DFT results

HSE06 hybrid DFT run on G-phase MnAl12, tungsten incorporated on the manganese sublattice, 1 out of 4 finished: mean density of states in a window of roughly ±0.4 eV centred on E_F = 0.233 states/eV per atom
HSE06+D3(BJ) run on BiSbAs2 in R3m, Sn substituting for Sb, 1 in 7 finished: mean density of states in a window of roughly ±0.4 eV centred on E_F = 0.160 states/eV per atom
r2SCAN meta-GGA run on Hf2MoFe3 in R-3m, W substituting for Mo, 1 in 4 (remark: not the ground state) finished: mean density of states in a window of roughly ±0.4 eV centred on E_F = 0.668 states/eV per atom, DOS spin polarization near E_F = 19.98 %, net spin magnetic moment per cell = 21.17 μB, highest spin moment of any atom = 2.410 μB
r2SCAN meta-GGA run on In3AlAs4 in R-3m finished: mean density of states in a window of roughly ±0.4 eV centred on E_F = 0.441 states/eV per atom
r²SCAN+rVV10 run on CaCoPdGe2 in I-4m2, neutral Ge vacancy, 25-atom cell finished: mean density of states in a window of roughly ±0.4 eV centred on E_F = 0.505 states/eV per atom, DOS spin polarization near E_F = -6.14 %, net spin magnetic moment per cell = 6.141 μB, highest spin moment of any atom = 1.631 μB
rMS-RPBEl run on Ti4AuAsN2 in #187, phosphorus incorporated on the arsenic sublattice, 1 out of 4 finished: mean density of states in a window of roughly ±0.4 eV centred on E_F = 0.463 states/eV per atom
HSE06 hybrid DFT run on Cu4In3Sn3Sb2 in #8 finished: mean density of states in a window of roughly ±0.4 eV centred on E_F = 0.313 states/eV per atom
GGA-PBEsol run on La4PtSeTeS in Imma finished: mean density of states in a window of roughly ±0.4 eV centred on E_F = 0.673 states/eV per atom, E_mix (ref. La4PtSeS2 and La4PtSeTe2, both Imma) = 66.81 meV/atom
r2SCAN meta-GGA run on Ge2Si7C in #160, neutral silicon vacancy (site 1 of 7), 30-site supercell finished: mean density of states in a window of roughly ±0.4 eV centred on E_F = 0.124 states/eV per atom
GGA-PBEsol run on Cu3AsSe4 in I-42m, Cl substituting for Se, 1 in 16 finished: mean density of states in a window of roughly ±0.4 eV centred on E_F = 0.406 states/eV per atom
DFT-LDA run on K2Mo3As3 in #187, neutral hydrogen in an interstitial position, 32-site supercell finished: mean density of states in a window of roughly ±0.4 eV centred on E_F = 0.459 states/eV per atom
r2SCAN meta-GGA run on UOs2Si2 in #69, antimony incorporated on the silicon sublattice, 1 out of 16 finished: mean density of states in a window of roughly ±0.4 eV centred on E_F = 0.576 states/eV per atom, net spin magnetic moment per cell = 0.057 μB, highest spin moment of any atom = 2.197 μB
DFT-LDA run on Cr4GeSe8 in F-43m, neutral Se interstitial, 26-atom cell finished: mean density of states in a window of roughly ±0.4 eV centred on E_F = 0.336 states/eV per atom, DOS spin polarization near E_F = 59.84 %, net spin magnetic moment per cell = 21.63 μB, highest spin moment of any atom = 3.224 μB
MS1 run on La8Ge3Se5 in #166 finished: mean density of states in a window of roughly ±0.4 eV centred on E_F = 0.293 states/eV per atom
HSE06 hybrid DFT run on Ag2CuSbSe4 in #121, lithium incorporated on the silver sublattice, 1 out of 8 finished: mean density of states in a window of roughly ±0.4 eV centred on E_F = 0.076 states/eV per atom
HSE12 run on cubic Laves phase ThOs2 finished: mean density of states in a window of roughly ±0.4 eV centred on E_F = 0.560 states/eV per atom
r²SCAN+SOC run on MgYPd2 in #123, silver incorporated on the magnesium sublattice, 1 out of 8 finished: mean density of states in a window of roughly ±0.4 eV centred on E_F = 0.385 states/eV per atom
r²SCAN-L run on Mg8AuAl2 in #71, neutral hydrogen in an interstitial position, 44-site supercell finished: mean density of states in a window of roughly ±0.4 eV centred on E_F = 0.338 states/eV per atom
rVV10 run on Hf2ZrTaS8 in C2/m, neutral Zr-on-Hf antisite, 36-atom cell finished: mean density of states in a window of roughly ±0.4 eV centred on E_F = 0.322 states/eV per atom
HSEsol run on Fe8Al in I4/mmm finished: mean density of states in a window of roughly ±0.4 eV centred on E_F = 0.387 states/eV per atom, DOS spin polarization near E_F = -47.20 %, highest spin moment of any atom = 2.978 μB
HSE06 hybrid DFT run on Sr3Pt7Au2 in C2/m, In substituting for Au, 1 in 6 finished: mean density of states in a window of roughly ±0.4 eV centred on E_F = 0.403 states/eV per atom
GGA-PBEsol run on Ba5InAl5 in #187, neutral hydrogen in an interstitial position, 33-site supercell finished: mean density of states in a window of roughly ±0.4 eV centred on E_F = 0.607 states/eV per atom
MS-PBEl run on RuRh3 in Pm-3m, neutral Rh vacancy, 32-atom cell finished: mean density of states in a window of roughly ±0.4 eV centred on E_F = 1.205 states/eV per atom
GGA-PBEsol run on Zr2S3 in #12, neutral zirconium vacancy (site 1 of 3), 30-site supercell finished: mean density of states in a window of roughly ±0.4 eV centred on E_F = 0.355 states/eV per atom